DFT results

crystal & case & theory & remark & result \\
\hline
gaseous CH3I & name: iodomethane & ωB97M-V without VV10//ωB97X-D3(BJ) & - & permanent electric dipole moment 1.68 D \\
gaseous BMe2(CF3) & - & PBE0-D3(BJ) & - & permanent electric dipole moment 2.65 D; orbital energy of the HOMO -9.21 eV; calculated energy difference between the LUMO and the HOMO 7.80 eV; zero point energy 238.8 kJ/mol; standard molar entropy at 298 K 385 J/(mol K); harmonic frequency of the strongest IR band 1145 cm⁻¹ \\
gaseous HfCl2Br2 & name: dibromodichlorohafnium & ωB97M-V without VV10//ωB97X-D3(BJ) & - & permanent electric dipole moment 0.13 D \\
gaseous SiH2ClNHNH2 & - & ωB97X-D3(BJ) & - & magnitude of the dipole moment 1.11 D \\
gaseous SiMeF2 & name: difluoro(methyl)silicon & ωB97M-V without VV10//ωB97X-D3(BJ) & - & permanent electric dipole moment 2.19 D \\
gaseous Cd(OH) & - & PBE0-D3(BJ) & - & permanent electric dipole moment 2.41 D; orbital energy of the HOMO -6.12 eV; calculated energy difference between the LUMO and the HOMO 2.84 eV; zero point energy 30.5 kJ/mol; standard molar entropy at 298 K 261 J/(mol K); harmonic frequency of the strongest IR band 485 cm⁻¹ \\
gaseous [GaMe2(NEt2)]2 & - & PBE0-D3(BJ) & - & permanent electric dipole moment 0.70 D; orbital energy of the HOMO -6.60 eV; calculated energy difference between the LUMO and the HOMO 6.28 eV; zero point energy 1118.5 kJ/mol; standard molar entropy at 298 K 688 J/(mol K); harmonic frequency of the strongest IR band 3124 cm⁻¹ \\
gaseous [Pb(NMe2)2]2 & - & PBE0-D3(BJ) & - & permanent electric dipole moment 0.42 D; orbital energy of the HOMO -5.24 eV; calculated energy difference between the LUMO and the HOMO 4.28 eV; zero point energy 854.6 kJ/mol; standard molar entropy at 298 K 660 J/(mol K); harmonic frequency of the strongest IR band 2913 cm⁻¹ \\
gaseous V(NH2)(OH)Cl3 & - & ωB97X-D3(BJ) & - & magnitude of the dipole moment 4.26 D \\
gaseous AsHMe & name: hydrido(methyl)arsenic & ωB97M-V without VV10//ωB97X-D3(BJ) & - & permanent electric dipole moment 0.91 D \\
strontium–molybdenum neutral-atom pair in isolation & lowest state found, positive when the dipole vector (− to +) points toward Mo & scalar-relativistic r²SCAN & the basis may hold a barely bound electron too tightly & dipole moment function μ(R) at R = 0.35 Å -1.91 D \\
gaseous TeEtCl & name: chloro(ethyl)tellurium & ωB97M-V without VV10//ωB97X-D3(BJ) & - & permanent electric dipole moment 2.54 D \\
gaseous SiF4(NH3) & name: amminetetrafluorosilicon & ωB97M-V without VV10//ωB97X-D3(BJ) & - & permanent electric dipole moment 5.96 D \\
neon–iodine neutral-atom pair in isolation & lowest state found, positive when the dipole vector (− to +) points toward I & scalar-relativistic r²SCAN & - & dipole moment function μ(R) at R = 0.5 Å 0.48 D; dipole moment function μ(R) at R = 0.6 Å 2.01 D; dipole moment function μ(R) at R = 0.7 Å 1.36 D; dipole moment function μ(R) at R = 0.8 Å 0.45 D; dipole moment function μ(R) at R = 0.9 Å -0.31 D; dipole moment function μ(R) at R = 1 Å -1.14 D \\
gaseous Rh(thd)(cod) & cod: 1,5-cyclooctadiene, thd: 2,2,6,6-tetramethyl-3,5-heptanedionato & PBE0-D3(BJ) & - & permanent electric dipole moment 0.44 D; orbital energy of the HOMO -5.79 eV; calculated energy difference between the LUMO and the HOMO 4.80 eV; zero point energy 1225.0 kJ/mol; standard molar entropy at 298 K 659 J/(mol K); harmonic frequency of the strongest IR band 1629 cm⁻¹ \\
gaseous HfF4(SMe2) & name: (dimethyl sulfide)tetrafluorohafnium & ωB97M-V without VV10//ωB97X-D3(BJ) & - & permanent electric dipole moment 5.29 D \\
gaseous SBr2 & name: sulfur dibromide & ωB97M-V without VV10//ωB97X-D3(BJ) & - & permanent electric dipole moment 0.05 D \\
gaseous Nb(OOH)F4 & - & ωB97X-D3(BJ) & - & magnitude of the dipole moment 3.08 D \\
beryllium–tellurium neutral-atom pair in isolation & lowest state found, positive when the dipole vector (− to +) points toward Te & scalar-relativistic r²SCAN & - & dipole moment function μ(R) at R = 0.4 Å -1.73 D; dipole moment function μ(R) at R = 0.45 Å -1.92 D; dipole moment function μ(R) at R = 0.5 Å -0.97 D; dipole moment function μ(R) at R = 0.6 Å 0.16 D; dipole moment function μ(R) at R = 0.7 Å 0.69 D; dipole moment function μ(R) at R = 0.8 Å 0.97 D \\
an isolated pair of neutral Mo and Tl atoms & lowest electronic state found, positive if the Tl end is positive & scalar-relativistic r²SCAN & - & dipole moment function μ(R) at R = 0.9 Å -4.49 D; dipole moment function μ(R) at R = 1 Å -4.80 D; dipole moment function μ(R) at R = 1.1 Å -5.19 D; dipole moment function μ(R) at R = 1.2 Å -5.37 D; dipole moment function μ(R) at R = 1.3 Å -4.63 D; dipole moment function μ(R) at R = 1.4 Å -5.60 D \\
gaseous WOCl2 & - & PBE0-D3(BJ) & a ground state's spin is unsure & dipole moment (magnitude) 0.73 D; E(HOMO) -6.88 eV; calculated ε$_{LUMO}$ − ε$_{HOMO}$ 3.46 eV; zero-point vibration energy 13.6 kJ/mol; standard molar entropy at 298 K 343 J/(mol K) \\
gaseous Zr(MeCp)2Me & name: methylbis(methylcyclopentadienyl)zirconium & ωB97M-V without VV10//ωB97X-D3(BJ) & - & permanent electric dipole moment 1.26 D \\
gaseous AsH(tBu) & name: (tert-butyl)hydridoarsenic & ωB97M-V without VV10//ωB97X-D3(BJ) & - & permanent electric dipole moment 1.11 D \\
gaseous IrMeCl3 & name: trichloro(methyl)iridium & ωB97M-V without VV10//ωB97X-D3(BJ) & - & permanent electric dipole moment 1.65 D \\